First-principles data

crystal	symmetry	functional	remark	enthalpy of formation [eV/atom]	expt.
CeRu2Si2	I4/mmm	r²SCANh	-	-1.1	-
HgCr2Se4	Fd-3m	rev-vdW-DF2	-	-0.4	-
TeCl4	C2/c	DFT-PBE	it relaxed far from the starting structure	-0.7	formation enthalpy = -0.67 eV/atom (298 K)
LiGaS2	Pna21	HSEsol	-	-1.2	-